Relaxed structures from a DFT study of Rh(MeCp)(chd) adsorbed on Rh(211) precovered with 7.9 O per nm²

They can include metastable forms and reference structures, such as a clean host or a free molecule. Learned potentials proposed many of the starting structures, and made any amorphous part.

A slab (C12H15O14Rh121), relaxed in rev-vdW-DF2 with the first 60 atoms held:
162
Lattice="13.4753 0 0 -2.6951 13.2031 0 0 0 27.5" pbc="T T F"
Rh 6.738 0 6
Rh -0.27 1.32 6
Rh 6.199 2.641 6
Rh -0.808 3.961 6
Rh 5.66 5.281 6
Rh -1.347 6.601 6
Rh 5.121 7.922 6
Rh -1.887 9.242 6
Rh 4.582 10.562 6
Rh -2.426 11.883 6
Rh 2.156 0.44 6.778
Rh 8.624 1.76 6.778
Rh 1.617 3.081 6.778
Rh 8.085 4.401 6.778
Rh 1.078 5.721 6.778
Rh 7.546 7.042 6.778
Rh 0.539 8.362 6.778
Rh 7.007 9.682 6.778
Rh 0 11.002 6.778
Rh 6.468 12.323 6.778
Rh 11.05 0.88 7.556
Rh 4.043 2.2 7.556
Rh 10.511 3.521 7.556
Rh 3.504 4.841 7.556
Rh 9.972 6.161 7.556
Rh 2.965 7.482 7.556
Rh 9.433 8.802 7.556
Rh 2.426 10.122 7.556
Rh 8.894 11.443 7.556
Rh 1.887 12.763 7.556
Rh 0 0 8.334
Rh 6.468 1.32 8.334
Rh -0.539 2.641 8.334
Rh 5.929 3.961 8.334
Rh -1.078 5.281 8.334
Rh 5.39 6.601 8.334
Rh -1.617 7.922 8.334
Rh 4.851 9.242 8.334
Rh -2.156 10.562 8.334
Rh 4.312 11.883 8.334
Rh 8.894 0.44 9.112
Rh 1.887 1.76 9.112
Rh 8.355 3.081 9.112
Rh 1.347 4.401 9.112
Rh 7.816 5.721 9.112
Rh 0.808 7.042 9.112
Rh 7.277 8.362 9.112
Rh 0.27 9.682 9.112
Rh 6.738 11.002 9.112
Rh -0.269 12.323 9.112
Rh 4.312 0.88 9.89
Rh 10.78 2.2 9.89
Rh 3.773 3.521 9.89
Rh 10.241 4.841 9.89
Rh 3.234 6.161 9.89
Rh 9.702 7.482 9.89
Rh 2.695 8.802 9.89
Rh 9.163 10.122 9.89
Rh 2.156 11.443 9.89
Rh 8.624 12.763 9.89
Rh 13.197 1.329 10.646
Rh 6.204 2.608 10.649
Rh 5.655 5.261 10.638
Rh 11.578 9.242 10.626
Rh 4.601 10.546 10.641
Rh 11.033 11.871 10.645
Rh 4.031 13.182 10.632
Rh 12.648 3.979 10.663
Rh 12.107 6.605 10.693
Rh 5.11 7.899 10.677
Rh 2.14 0.453 11.406
Rh 1.584 3.089 11.398
Rh 8.095 4.395 11.391
Rh 1.036 5.728 11.415
Rh 0.51 8.373 11.409
Rh 7.006 9.684 11.419
Rh -0.014 11.022 11.393
Rh 6.466 12.317 11.404
Rh 8.606 1.745 11.456
Rh 7.501 7.022 11.481
Rh 11.056 0.888 12.175
Rh 4.016 2.213 12.155
Rh 10.528 3.524 12.188
Rh 3.461 4.846 12.183
Rh 9.991 6.155 12.169
Rh 2.939 7.497 12.15
Rh 9.399 8.802 12.159
Rh 2.416 10.131 12.175
Rh 8.896 11.45 12.173
Rh 1.862 12.771 12.179
Rh 5.905 3.863 12.939
Rh 0.001 0.006 12.984
Rh 4.78 9.178 13.037
Rh 11.303 10.612 13.042
Rh 4.317 11.797 12.951
Rh 6.461 1.211 13.061
Rh 12.909 2.652 13.063
Rh 5.34 6.508 13.07
Rh 11.8 7.94 13.083
Rh -1.088 5.329 13.247
Rh 1.854 1.834 13.745
Rh 1.275 4.416 13.735
Rh 0.799 7.109 13.678
Rh -0.301 12.409 13.711
Rh 8.931 0.448 13.805
Rh 8.341 2.958 13.803
Rh 7.749 5.663 13.823
Rh 7.216 8.267 13.835
Rh 0.269 9.797 13.774
Rh 6.745 10.927 14.091
Rh 9.701 7.436 14.491
O -1.544 9.376 14.501
Rh 9.235 10.117 14.516
Rh 8.726 12.778 14.533
Rh 4.197 1.074 14.62
Rh 3.842 3.792 14.598
O 6.909 4.039 14.612
Rh 10.254 4.816 14.614
Rh 3.107 6.329 14.605
Rh 2.636 8.934 14.552
Rh 2.272 11.73 14.608
O 5.295 12.113 14.628
Rh 10.962 2.281 14.739
O 5.761 9.268 14.718
O 5.897 0.264 14.854
O 4.8 5.509 14.859
Rh -0.123 1.233 15.319
O 2.896 2.273 15.393
O 1.396 10.226 15.415
O 10.084 0.673 15.491
O 9.379 3.227 15.465
C -0.725 5.33 15.5
O 8.872 5.948 15.469
O 1.731 7.357 15.459
O 8.459 8.582 15.461
O 8.084 11.269 15.596
C 0.417 4.4 15.654
H -0.549 6.393 15.698
H -0.492 11.456 16.1
H 10.572 11.848 16.065
C 11.58 4.748 16.201
H 1.291 4.823 16.177
C -0.109 3.144 16.275
C 11.912 3.302 16.439
C -2.291 12.629 16.525
C -0.868 12.349 16.611
H 0.468 2.832 17.15
H 10.874 6.57 17.161
H 11.425 2.809 17.288
C 13.282 0.379 17.371
C 11.032 5.506 17.394
C -0.049 13.077 17.411
H 12.202 0.297 17.548
H 1.009 12.812 17.496
H 2.327 1.956 17.596
H 10.079 5.079 17.736
C 2.131 1.044 18.192
H 11.761 5.443 18.223
C 0.631 0.928 18.51
H 0.239 1.889 18.881
H 2.707 1.167 19.122
H 0.493 0.216 19.348

A slab (C12H15O14Rh121), relaxed in rev-vdW-DF2 with the first 60 atoms held:
162
Lattice="13.4753 0 0 -2.6951 13.2031 0 0 0 27.5" pbc="T T F"
Rh 6.738 0 6
Rh -0.27 1.32 6
Rh 6.199 2.641 6
Rh -0.808 3.961 6
Rh 5.66 5.281 6
Rh -1.347 6.601 6
Rh 5.121 7.922 6
Rh -1.887 9.242 6
Rh 4.582 10.562 6
Rh -2.426 11.883 6
Rh 2.156 0.44 6.778
Rh 8.624 1.76 6.778
Rh 1.617 3.081 6.778
Rh 8.085 4.401 6.778
Rh 1.078 5.721 6.778
Rh 7.546 7.042 6.778
Rh 0.539 8.362 6.778
Rh 7.007 9.682 6.778
Rh 0 11.002 6.778
Rh 6.468 12.323 6.778
Rh 11.05 0.88 7.556
Rh 4.043 2.2 7.556
Rh 10.511 3.521 7.556
Rh 3.504 4.841 7.556
Rh 9.972 6.161 7.556
Rh 2.965 7.482 7.556
Rh 9.433 8.802 7.556
Rh 2.426 10.122 7.556
Rh 8.894 11.443 7.556
Rh 1.887 12.763 7.556
Rh 0 0 8.334
Rh 6.468 1.32 8.334
Rh -0.539 2.641 8.334
Rh 5.929 3.961 8.334
Rh -1.078 5.281 8.334
Rh 5.39 6.601 8.334
Rh -1.617 7.922 8.334
Rh 4.851 9.242 8.334
Rh -2.156 10.562 8.334
Rh 4.312 11.883 8.334
Rh 8.894 0.44 9.112
Rh 1.887 1.76 9.112
Rh 8.355 3.081 9.112
Rh 1.347 4.401 9.112
Rh 7.816 5.721 9.112
Rh 0.808 7.042 9.112
Rh 7.277 8.362 9.112
Rh 0.27 9.682 9.112
Rh 6.738 11.002 9.112
Rh -0.269 12.323 9.112
Rh 4.312 0.88 9.89
Rh 10.78 2.2 9.89
Rh 3.773 3.521 9.89
Rh 10.241 4.841 9.89
Rh 3.234 6.161 9.89
Rh 9.702 7.482 9.89
Rh 2.695 8.802 9.89
Rh 9.163 10.122 9.89
Rh 2.156 11.443 9.89
Rh 8.624 12.763 9.89
Rh 6.731 0.013 10.647
Rh 5.652 5.286 10.645
Rh 12.123 6.595 10.646
Rh 5.117 7.931 10.631
Rh 4.56 10.569 10.625
Rh 11.039 11.872 10.618
Rh 13.199 1.301 10.654
Rh 6.176 2.655 10.691
Rh 12.657 3.939 10.675
Rh 11.587 9.236 10.651
Rh 2.141 0.42 11.409
Rh 8.617 1.775 11.381
Rh 1.07 5.713 11.395
Rh 7.556 7.048 11.396
Rh 0.537 8.335 11.436
Rh 6.998 9.675 11.431
Rh 0.012 10.979 11.403
Rh 6.445 12.335 11.405
Rh 1.583 3.092 11.465
Rh 8.029 4.398 11.498
Rh 8.873 11.438 12.15
Rh 11.018 0.884 12.183
Rh 4.047 2.184 12.162
Rh 10.492 3.542 12.172
Rh 3.474 4.848 12.176
Rh 9.98 6.178 12.176
Rh 2.97 7.486 12.187
Rh 9.452 8.805 12.157
Rh 2.429 10.116 12.226
Rh 1.89 12.74 12.189
Rh 5.344 6.678 12.949
Rh 12.949 2.533 13.045
Rh 12.335 5.258 13.044
Rh 11.847 7.934 13.006
Rh 4.857 9.307 12.959
Rh 11.319 10.505 13.035
Rh 4.293 11.877 12.972
Rh -2.681 13.13 12.985
Rh 6.388 1.312 13.067
Rh 5.854 4.032 13.136
Rh 8.845 0.463 13.713
Rh 1.863 1.716 13.7
Rh 0.282 9.605 13.732
Rh 6.662 11.075 13.721
Rh 0.784 7.027 13.769
Rh -0.212 12.198 13.782
Rh 8.243 3.093 13.882
Rh 1.274 4.327 13.889
Rh 7.789 5.757 13.851
Rh 7.257 8.48 13.853
Rh 4.27 0.784 14.509
Rh 10.235 4.899 14.529
Rh 9.78 7.586 14.541
Rh 9.173 10.215 14.504
O -2.072 11.895 14.475
Rh 10.748 2.302 14.558
Rh 3.469 6.043 14.627
O 6.357 6.921 14.612
Rh 2.84 8.811 14.55
Rh 8.664 12.935 14.592
O 7.455 1.439 14.725
Rh 3.745 3.292 14.675
O -0.122 5.492 14.7
O 12.411 1.387 14.834
Rh 2.329 11.377 14.765
O 5.054 4.696 14.87
O 2.08 7.175 15.333
O 2.795 1.784 15.44
O 7.754 11.413 15.352
O 9.443 3.329 15.495
O 2.424 4.529 15.531
O 9.006 6.058 15.492
O 8.476 8.71 15.514
O 0.821 12.423 15.475
H 4.988 11.431 15.619
H -1.816 9.966 15.793
H -0.981 7.553 16.04
C 4.094 10.93 15.998
H 4.932 8.854 16.13
C 4.027 9.468 16.197
Rh 0.976 9.615 16.334
H 6.426 0.435 16.619
C -1.16 9.675 16.616
C -0.708 8.324 16.766
C 3.152 11.569 16.864
C 3.052 9.262 17.273
H -0.737 11.668 17.316
C 3.204 12.99 17.332
H 4.891 0.191 17.509
C -0.605 10.605 17.535
C 2.504 10.514 17.659
H 0.784 7.148 17.76
C 0.25 8.104 17.787
H 2.978 8.33 17.83
H 3.747 13.028 18.294
H 2.027 10.729 18.612
C -0.461 10.205 18.986
C 0.149 8.796 19.123
H -1.466 10.242 19.443
H 0.135 10.952 19.533
H 1.148 8.845 19.587
H -0.455 8.165 19.799

A slab (C12H15O14Rh121), relaxed in rev-vdW-DF2 with the first 60 atoms held:
162
Lattice="13.4753 0 0 -2.6951 13.2031 0 0 0 27.5" pbc="T T F"
Rh 6.738 0 6
Rh -0.27 1.32 6
Rh 6.199 2.641 6
Rh -0.808 3.961 6
Rh 5.66 5.281 6
Rh -1.347 6.601 6
Rh 5.121 7.922 6
Rh -1.887 9.242 6
Rh 4.582 10.562 6
Rh -2.426 11.883 6
Rh 2.156 0.44 6.778
Rh 8.624 1.76 6.778
Rh 1.617 3.081 6.778
Rh 8.085 4.401 6.778
Rh 1.078 5.721 6.778
Rh 7.546 7.042 6.778
Rh 0.539 8.362 6.778
Rh 7.007 9.682 6.778
Rh 0 11.002 6.778
Rh 6.468 12.323 6.778
Rh 11.05 0.88 7.556
Rh 4.043 2.2 7.556
Rh 10.511 3.521 7.556
Rh 3.504 4.841 7.556
Rh 9.972 6.161 7.556
Rh 2.965 7.482 7.556
Rh 9.433 8.802 7.556
Rh 2.426 10.122 7.556
Rh 8.894 11.443 7.556
Rh 1.887 12.763 7.556
Rh 0 0 8.334
Rh 6.468 1.32 8.334
Rh -0.539 2.641 8.334
Rh 5.929 3.961 8.334
Rh -1.078 5.281 8.334
Rh 5.39 6.601 8.334
Rh -1.617 7.922 8.334
Rh 4.851 9.242 8.334
Rh -2.156 10.562 8.334
Rh 4.312 11.883 8.334
Rh 8.894 0.44 9.112
Rh 1.887 1.76 9.112
Rh 8.355 3.081 9.112
Rh 1.347 4.401 9.112
Rh 7.816 5.721 9.112
Rh 0.808 7.042 9.112
Rh 7.277 8.362 9.112
Rh 0.27 9.682 9.112
Rh 6.738 11.002 9.112
Rh -0.269 12.323 9.112
Rh 4.312 0.88 9.89
Rh 10.78 2.2 9.89
Rh 3.773 3.521 9.89
Rh 10.241 4.841 9.89
Rh 3.234 6.161 9.89
Rh 9.702 7.482 9.89
Rh 2.695 8.802 9.89
Rh 9.163 10.122 9.89
Rh 2.156 11.443 9.89
Rh 8.624 12.763 9.89
Rh 5.652 5.261 10.639
Rh 11.574 9.243 10.628
Rh 4.595 10.533 10.645
Rh 11.041 11.871 10.644
Rh 4.031 13.182 10.628
Rh 13.195 1.326 10.65
Rh 6.203 2.609 10.654
Rh 12.654 3.974 10.653
Rh 12.109 6.61 10.677
Rh 5.101 7.901 10.684
Rh 2.143 0.455 11.41
Rh 1.579 3.091 11.415
Rh 8.095 4.394 11.39
Rh 1.054 5.729 11.41
Rh 0.522 8.375 11.41
Rh 6.985 9.677 11.446
Rh -0.017 11.022 11.401
Rh 6.465 12.316 11.397
Rh 8.604 1.745 11.46
Rh 7.498 7.01 11.455
Rh 9.401 8.796 12.15
Rh 11.046 0.888 12.185
Rh 4.019 2.217 12.156
Rh 10.523 3.519 12.189
Rh 3.461 4.848 12.191
Rh 9.976 6.16 12.169
Rh 2.94 7.487 12.159
Rh 2.407 10.132 12.182
Rh 8.912 11.46 12.156
Rh 1.871 12.774 12.183
Rh 5.911 3.876 12.948
Rh 4.311 11.8 12.934
Rh 0.002 0.002 12.977
Rh 12.381 5.317 13.009
Rh 11.291 10.607 13.047
Rh 6.465 1.218 13.066
Rh 12.899 2.642 13.07
Rh 5.381 6.518 13.085
Rh 11.802 7.946 13.065
Rh 4.882 9.18 13.058
Rh 0.756 7.102 13.679
Rh -0.31 12.406 13.719
Rh 8.922 0.455 13.827
Rh 1.856 1.844 13.75
Rh 8.386 2.985 13.797
Rh 1.195 4.433 13.78
Rh 7.836 5.67 13.836
Rh 7.242 8.288 13.757
Rh 0.29 9.781 13.758
Rh 6.782 10.938 13.855
Rh 9.723 7.455 14.506
O -1.533 9.367 14.496
Rh 9.205 10.107 14.502
Rh 4.203 1.069 14.618
Rh 3.825 3.786 14.593
O 6.945 4.07 14.599
Rh 3.04 6.281 14.62
Rh 2.225 11.718 14.598
O 5.347 12.032 14.583
Rh 8.717 12.774 14.55
Rh 10.457 4.847 14.705
Rh 2.712 8.936 14.722
O 5.898 0.229 14.839
Rh 10.985 2.267 14.796
O 4.771 5.518 14.837
O 4.577 9.025 14.955
Rh -0.119 1.196 15.313
O 2.901 2.266 15.397
O 9.418 3.268 15.44
O 1.651 7.333 15.447
O 8.349 8.559 15.403
O 1.363 10.185 15.418
O 10.06 0.662 15.51
O 8.979 5.949 15.479
O 7.974 11.236 15.505
C 0.24 4.414 15.694
C -0.941 5.282 15.861
H -0.837 6.368 15.913
H -0.543 11.353 16.035
H 10.536 11.808 16.056
H 1.137 4.871 16.151
C -0.136 3.09 16.299
C -0.879 12.261 16.548
C -2.297 12.574 16.502
C 11.901 3.15 16.609
C 11.489 4.585 16.554
H 0.553 2.784 17.094
C -0.024 12.965 17.335
C 13.32 0.33 17.368
H 11.494 2.536 17.419
H 1.026 12.667 17.4
H 2.411 1.85 17.549
H 10.505 6.248 17.536
H 12.244 0.265 17.572
C 10.685 5.175 17.681
H 9.716 4.668 17.786
C 2.203 0.936 18.138
C 0.706 0.861 18.487
H 11.248 5.04 18.622
H 0.349 1.835 18.86
H 2.801 1.032 19.057
H 0.566 0.157 19.331

A slab (C12H15O14Rh121), relaxed in rev-vdW-DF2 with the first 60 atoms held:
162
Lattice="13.4753 0 0 -2.6951 13.2031 0 0 0 27.5" pbc="T T F"
Rh 6.738 0 6
Rh -0.27 1.32 6
Rh 6.199 2.641 6
Rh -0.808 3.961 6
Rh 5.66 5.281 6
Rh -1.347 6.601 6
Rh 5.121 7.922 6
Rh -1.887 9.242 6
Rh 4.582 10.562 6
Rh -2.426 11.883 6
Rh 2.156 0.44 6.778
Rh 8.624 1.76 6.778
Rh 1.617 3.081 6.778
Rh 8.085 4.401 6.778
Rh 1.078 5.721 6.778
Rh 7.546 7.042 6.778
Rh 0.539 8.362 6.778
Rh 7.007 9.682 6.778
Rh 0 11.002 6.778
Rh 6.468 12.323 6.778
Rh 11.05 0.88 7.556
Rh 4.043 2.2 7.556
Rh 10.511 3.521 7.556
Rh 3.504 4.841 7.556
Rh 9.972 6.161 7.556
Rh 2.965 7.482 7.556
Rh 9.433 8.802 7.556
Rh 2.426 10.122 7.556
Rh 8.894 11.443 7.556
Rh 1.887 12.763 7.556
Rh 0 0 8.334
Rh 6.468 1.32 8.334
Rh -0.539 2.641 8.334
Rh 5.929 3.961 8.334
Rh -1.078 5.281 8.334
Rh 5.39 6.601 8.334
Rh -1.617 7.922 8.334
Rh 4.851 9.242 8.334
Rh -2.156 10.562 8.334
Rh 4.312 11.883 8.334
Rh 8.894 0.44 9.112
Rh 1.887 1.76 9.112
Rh 8.355 3.081 9.112
Rh 1.347 4.401 9.112
Rh 7.816 5.721 9.112
Rh 0.808 7.042 9.112
Rh 7.277 8.362 9.112
Rh 0.27 9.682 9.112
Rh 6.738 11.002 9.112
Rh -0.269 12.323 9.112
Rh 4.312 0.88 9.89
Rh 10.78 2.2 9.89
Rh 3.773 3.521 9.89
Rh 10.241 4.841 9.89
Rh 3.234 6.161 9.89
Rh 9.702 7.482 9.89
Rh 2.695 8.802 9.89
Rh 9.163 10.122 9.89
Rh 2.156 11.443 9.89
Rh 8.624 12.763 9.89
Rh 6.202 2.635 10.626
Rh 12.665 3.952 10.648
Rh 5.665 5.262 10.639
Rh 5.116 7.925 10.639
Rh 13.186 1.329 10.656
Rh 12.112 6.592 10.669
Rh 11.585 9.242 10.652
Rh 4.558 10.574 10.666
Rh 11.039 11.885 10.672
Rh 4.032 13.201 10.682
Rh 2.139 0.425 11.425
Rh 8.604 1.754 11.426
Rh 1.598 3.083 11.425
Rh 8.07 4.396 11.402
Rh 1.063 5.73 11.421
Rh 7.528 7.051 11.407
Rh 0.534 8.363 11.39
Rh 6.982 9.667 11.413
Rh 0.001 10.999 11.399
Rh 6.432 12.313 11.414
Rh 11.035 0.881 12.175
Rh 4.011 2.192 12.169
Rh 10.491 3.516 12.187
Rh 3.503 4.844 12.16
Rh 9.963 6.156 12.191
Rh 2.969 7.486 12.17
Rh 9.431 8.802 12.171
Rh 2.412 10.103 12.241
Rh 8.866 11.439 12.186
Rh 1.916 12.769 12.166
Rh 12.375 5.279 13.017
Rh 5.388 6.573 12.974
Rh 11.789 7.891 13.018
Rh 4.863 9.204 13.035
Rh 11.223 10.558 13.017
Rh 10.739 13.198 13.022
Rh 6.439 1.291 13.086
Rh 5.878 3.97 13.058
Rh 12.829 2.623 13.226
Rh 4.32 11.897 13.217
Rh 8.924 0.401 13.707
Rh 7.764 5.74 13.676
Rh 6.657 10.948 13.731
Rh 1.866 1.731 13.83
Rh 8.348 3.134 13.795
Rh 1.348 4.466 13.82
Rh 0.82 7.073 13.826
Rh 7.297 8.345 13.812
Rh -0.309 12.307 13.816
Rh 0.253 9.668 13.88
Rh 4.303 0.859 14.503
O 0.083 1.284 14.537
O 6.521 2.72 14.499
Rh 3.754 3.554 14.508
O -0.47 4.15 14.526
Rh 10.195 4.854 14.543
Rh 3.288 6.194 14.506
Rh 2.16 11.415 14.511
Rh 8.599 12.715 14.546
Rh 10.633 2.173 14.587
Rh 9.675 7.475 14.553
Rh 2.829 8.925 14.628
Rh 9.129 10.117 14.565
O -0.65 8.066 14.669
O -1.224 10.78 14.662
Rh 5.206 7.809 15.31
O 9.897 0.571 15.5
O 3.047 2.009 15.485
O 2.496 4.689 15.505
O 1.988 7.382 15.483
O 8.316 8.571 15.541
C 4.633 11.906 15.479
O 0.827 12.513 15.472
O 9.376 3.358 15.567
C 5.746 10.944 15.646
H 4.832 12.964 15.686
O 10.351 6.243 15.83
O 9.114 11.471 15.892
H 5.155 5.223 16.061
H 6.641 11.326 16.165
C 3.428 11.352 16.152
H 7.598 4.986 16.277
C 5.165 9.709 16.252
C 3.707 9.91 16.376
C 5.69 6.021 16.586
C 7.11 5.817 16.799
H 5.708 9.385 17.145
H 2.74 13.19 17.103
H 3.177 9.413 17.199
C 2.886 12.126 17.34
H 3.884 6.832 17.429
C 4.972 6.952 17.361
C 7.811 6.583 17.669
H 1.93 11.716 17.692
H 8.883 6.412 17.794
H 7.426 8.641 17.879
H 3.622 12.06 18.162
C 7.174 7.707 18.42
C 5.652 7.547 18.569
H 5.186 8.495 18.883
H 5.447 6.838 19.396
H 7.64 7.817 19.412

A slab (C12H15O14Rh121), relaxed in rev-vdW-DF2 with the first 60 atoms held:
162
Lattice="13.4753 0 0 -2.6951 13.2031 0 0 0 27.5" pbc="T T F"
Rh 6.738 0 6
Rh -0.27 1.32 6
Rh 6.199 2.641 6
Rh -0.808 3.961 6
Rh 5.66 5.281 6
Rh -1.347 6.601 6
Rh 5.121 7.922 6
Rh -1.887 9.242 6
Rh 4.582 10.562 6
Rh -2.426 11.883 6
Rh 2.156 0.44 6.778
Rh 8.624 1.76 6.778
Rh 1.617 3.081 6.778
Rh 8.085 4.401 6.778
Rh 1.078 5.721 6.778
Rh 7.546 7.042 6.778
Rh 0.539 8.362 6.778
Rh 7.007 9.682 6.778
Rh 0 11.002 6.778
Rh 6.468 12.323 6.778
Rh 11.05 0.88 7.556
Rh 4.043 2.2 7.556
Rh 10.511 3.521 7.556
Rh 3.504 4.841 7.556
Rh 9.972 6.161 7.556
Rh 2.965 7.482 7.556
Rh 9.433 8.802 7.556
Rh 2.426 10.122 7.556
Rh 8.894 11.443 7.556
Rh 1.887 12.763 7.556
Rh 0 0 8.334
Rh 6.468 1.32 8.334
Rh -0.539 2.641 8.334
Rh 5.929 3.961 8.334
Rh -1.078 5.281 8.334
Rh 5.39 6.601 8.334
Rh -1.617 7.922 8.334
Rh 4.851 9.242 8.334
Rh -2.156 10.562 8.334
Rh 4.312 11.883 8.334
Rh 8.894 0.44 9.112
Rh 1.887 1.76 9.112
Rh 8.355 3.081 9.112
Rh 1.347 4.401 9.112
Rh 7.816 5.721 9.112
Rh 0.808 7.042 9.112
Rh 7.277 8.362 9.112
Rh 0.27 9.682 9.112
Rh 6.738 11.002 9.112
Rh -0.269 12.323 9.112
Rh 4.312 0.88 9.89
Rh 10.78 2.2 9.89
Rh 3.773 3.521 9.89
Rh 10.241 4.841 9.89
Rh 3.234 6.161 9.89
Rh 9.702 7.482 9.89
Rh 2.695 8.802 9.89
Rh 9.163 10.122 9.89
Rh 2.156 11.443 9.89
Rh 8.624 12.763 9.89
Rh 12.656 3.975 10.62
Rh 5.651 5.25 10.643
Rh 12.106 6.63 10.636
Rh 5.117 7.904 10.613
Rh 11.031 11.903 10.645
Rh 4.041 13.184 10.643
Rh 13.189 1.356 10.66
Rh 6.19 2.614 10.688
Rh 11.561 9.27 10.677
Rh 4.57 10.531 10.669
Rh 2.147 0.456 11.379
Rh 8.086 4.38 11.362
Rh 1.065 5.745 11.403
Rh 7.531 7.017 11.405
Rh 0.52 8.383 11.38
Rh 6.975 9.653 11.424
Rh 6.462 12.308 11.383
Rh 8.604 1.735 11.457
Rh 1.586 3.088 11.465
Rh -0.045 11.003 11.458
Rh 11.046 0.87 12.151
Rh 4.038 2.22 12.171
Rh 10.479 3.532 12.201
Rh 3.517 4.838 12.159
Rh 9.968 6.146 12.2
Rh 2.939 7.491 12.182
Rh 9.436 8.772 12.166
Rh 2.395 10.135 12.166
Rh 8.866 11.432 12.19
Rh 1.875 12.773 12.191
Rh -1.056 5.362 12.903
Rh 5.398 6.522 12.915
Rh 13.432 0.115 12.977
Rh 4.875 9.108 13.047
Rh 4.327 11.762 12.989
Rh 6.498 1.207 13.072
Rh -0.545 2.786 13.063
Rh 5.904 3.888 13.13
Rh 11.781 7.963 13.076
Rh 11.252 10.659 13.083
Rh 1.315 4.566 13.738
Rh 7.787 5.631 13.683
Rh 0.771 7.149 13.732
Rh 7.288 8.249 13.714
Rh 6.775 10.874 13.744
Rh -0.288 12.408 13.741
Rh 8.925 0.363 13.826
Rh 8.401 3.018 13.767
Rh 1.828 1.896 13.875
Rh 0.185 9.816 13.866
O 1.024 0.268 14.641
Rh 4.256 1.094 14.595
Rh 10.805 2.04 14.551
Rh 3.726 3.694 14.561
Rh 3.354 6.4 14.583
Rh 9.641 7.245 14.622
Rh 2.673 9.005 14.59
Rh 9.11 9.877 14.636
Rh 2.218 11.723 14.636
Rh 8.804 12.547 14.632
O 7.081 4.109 14.744
Rh 10.763 4.727 14.698
O -0.605 8.16 14.709
O 5.412 11.899 14.651
O 4.36 8.091 14.805
O 5.925 0.212 14.859
O 12.174 3.337 14.916
O 10.354 11.303 14.862
O 2.37 4.942 15.385
O 1.395 10.161 15.441
O 10.146 0.463 15.466
O 2.962 2.136 15.54
O 8.21 8.391 15.486
O 10.319 6.042 15.918
H 6.101 6.114 16.158
H 6.235 2.214 16.44
H 8.803 3.046 16.602
H 6.128 7.62 17.061
C 6.104 6.52 17.183
C 6.834 2.26 17.345
H 4.18 5.482 17.291
H 8.301 6.217 17.31
C 8.191 2.704 17.435
C 4.842 6.07 17.947
C 7.373 6.084 17.873
H 4.246 6.946 18.269
Rh 6.95 4.075 18.621
C 6.407 1.936 18.674
H 10.509 3.631 18.683
C 8.639 2.578 18.792
H 5.418 1.582 18.953
H 10.643 1.933 19.177
C 5.186 5.243 19.165
C 10.027 2.842 19.276
C 7.474 6.026 19.29
C 7.524 2.104 19.556
H 4.354 4.715 19.64
H 8.418 6.174 19.816
C 6.302 5.571 19.985
H 10.039 3.139 20.333
H 7.525 1.919 20.628
H 6.328 5.368 21.057
